First-principles data

| compound | symmetry | theory | result |
|---|---|---|---|
| Y4InSnN | Cmcm, no. 63 | r2SCAN | electric field gradient Vzz at In -3.25 ×10²¹ V/m²; EFG asymmetry (In) 0.00; absolute value of the nuclear quadrupole coupling constant of indium 60.6 MHz; highest zero-field quadrupole resonance frequency of the In nuclei 10.1 MHz; electric field gradient Vzz at Sn -5.42 ×10²¹ V/m²; EFG asymmetry (Sn) 0.00 |
| SI2O6 | C2/c, no. 15 | r²SCAN+rVV10 | electric field gradient Vzz at S 0.72 ×10²¹ V/m²; EFG asymmetry (S) 0.75; absolute value of the nuclear quadrupole coupling constant of sulfur 1.20 MHz; highest zero-field quadrupole resonance frequency of the S nuclei 0.657 MHz; electric field gradient Vzz at I -190 ×10²¹ V/m²; EFG asymmetry (I) 0.16 |